{"compound": "Cs2InF5", "space_group": "P4/mmm", "system": "under biaxial strain of -1.5% in the (001) plane", "method": "GAM", "strain-induced change in total energy [meV atom⁻¹]": 1.491, "mean in-plane normal stress in the tension-positive convention [GPa]": -0.498}
{"compound": "PtNi2Cu3", "space_group": "Amm2", "system": "[001]–[100] shear strain: +2.25%", "method": "EAM (force field)", "strain-induced change in total energy [meV atom⁻¹]": 0.816, "shear stress [GPa]": 0.998}
{"compound": "β-aluminum titanate", "space_group": "Cmcm", "system": "uniaxial strain ∥ [001]: +2%", "method": "rigid-ion Morse (force field)", "remark": "doubtful: it relaxed to a cell whose proportions differ from the given one's by over 8%", "strain-induced change in total energy [meV atom⁻¹]": 2.009, "longitudinal stress in uniaxial tension (+) or compression (−) [GPa]": 3.060}
{"compound": "Y3Sc3Al2N8", "space_group": "R3m", "system": "+1.5% uniaxial strain along [1-100]", "method": "r²SCAN+D3(BJ)-ATM", "strain-induced change in total energy [meV atom⁻¹]": 2.226, "longitudinal stress in uniaxial tension (+) or compression (−) [GPa]": 3.983}
{"compound": "Sc2Cu6Ge", "space_group": "C2/m", "system": "+1.5% uniaxial strain along [100]", "method": "MACE-MPA-0 (machine-learned potential)", "strain-induced change in total energy [meV atom⁻¹]": 1.116, "longitudinal stress in uniaxial tension (+) or compression (−) [GPa]": 1.509}
{"compound": "Pb3Mg3SSe5", "space_group": "P3m1", "system": "[0001]–[1-100] shear strain: +3%", "method": "vdW-DF2", "strain-induced change in total energy [meV atom⁻¹]": 1.934, "shear stress [GPa]": 0.741}
{"compound": "PdSn3", "space_group": "Cmce", "system": "+1% biaxial strain in the (001) plane, other dimensions held", "method": "SevenNet-0 (machine-learned potential)", "strain-induced change in total energy [meV atom⁻¹]": 1.549, "mean in-plane normal stress in the tension-positive convention [GPa]": 1.024}
{"compound": "defect chalcopyrite cadmium aluminum selenide", "system": "under biaxial strain of +1.6% in the (001) plane", "method": "PBEsol", "strain-induced change in total energy [meV atom⁻¹]": 1.475, "mean in-plane normal stress in the tension-positive convention [GPa]": 0.612}